Simulation summary

DFT-HSE06 run on monoclinic HfO2 in P21/c, #14, Cu at an interstitial site, charge +2, spin 1/2, about Ci symmetry, nucleus: O with 1 Cu at 1.91 Å and 3 Hf at 2.15 to 2.21 Å, 1.91 Å from the atom with the most spin, mean of 2 alike finished: principal ¹⁷O hyperfine value (smallest in size) = -23.5 MHz, principal ¹⁷O hyperfine value (middle in size) = -23.8 MHz, principal ¹⁷O hyperfine value (largest in size) = -72.6 MHz, core-polarization part of the isotropic ¹⁷O hyperfine coupling = 12.9 MHz
DFT-HSE06 run on α-quartz SiO2, F on the O site next to Ge on the Si site, charge 0, spin 1/2, about C1 symmetry, nucleus: O with 1 Si at 1.60 Å and 1 Ge at 1.75 Å, 1.75 Å from the atom with the most spin finished: principal ¹⁷O hyperfine value (smallest in size) = -60.9 MHz, principal ¹⁷O hyperfine value (middle in size) = -61.5 MHz, principal ¹⁷O hyperfine value (largest in size) = -114 MHz, core-polarization part of the isotropic ¹⁷O hyperfine coupling = 12.8 MHz